HSE06+rVV10 on r2SCAN+rVV10 geometries run on one Ir atom on a perfect, vacancy-free 1H-MoTe2 ML sheet (freestanding) (remark: the same calculation in r2SCAN+rVV10 missed its lab check) finished: depth of the deepest binding site below the free-atom energy (positive if bound) = 5.77 eV, energy at the penetration transition state, referenced to the free atom = -2.94 eV
r2SCAN-D4//ωB97X-D3(BJ) run on gas-phase dissociative ionization e⁻ + SiEtCl → SiCl⁺ + C2H5 + 2 e⁻ (remark: not checked against measurements) finished: thermochemical threshold at 0 K = 10.16 eV
ωB97M-V//ωB97X-D3(BJ) run on the gas-phase dissociation SeCl(SMe)⁻ → Se(SMe) + Cl⁻ (remark: not checked against measurements) finished: dissociation energy D_0 = 0.46 eV
optB88-vdW//rev-vdW-DF2 run on dissociation of adsorbed AlH2Cl into AlHCl* and H* on Al-terminated Al3Ti(110) (remark: this method puts whole depositions too far uphill) finished: energy change of the surface reaction, each species adsorbed on its own = 0.08 eV
r2SCAN+rVV10 run on C2H4 adsorbed on Si(111), with one CH3 on each top Si atom, coverage 0.87 per nm², intact (remark: not checked against measurements; at best metastable, as a reacted form is lower in r2SCAN+rVV10) finished: electronic adsorption energy ΔE_ads, exothermic negative = -0.16 eV
HSE06 run on cubic Y2O3 (space group Ia-3), interstitial F (remark: the guest may have taken a host atom's site) finished: nearest-neighbour F–Y distance, charge state +1 = 2.31 Å
r2SCAN run on ScNi2In (space group Fm-3m) (remark: not checked against measurements) finished: In p contribution to the projected density of states at the Fermi level = 18 %
LAK ΔSCF on r2SCAN geometries run on a-In–Ga–Zn–O with cation ratio In:Ga:Zn = 1:3:2, O atom (neighbours Zn at 1.95 Å (which has 4 O), Zn at 2.04 Å (4 O), In at 2.10 Å (5 O), In at 2.14 Å (6 O)), defect-free, melt-quenched sample 2 (remark: not checked against measurements; a learned potential made the glass) finished: ΔEB(O 1s) with respect to the pristine-film O average = -0.44 eV